Calculated properties

DFT (PBE) gives HfZrTi2Ge2Si6 [C2] (remark: doubtful: it includes the strain energy of another functional's geometry) an energy of mixing from HfTiGeSi3 and ZrTiGeSi3 in the C2 structure of 0.004 meV/atom.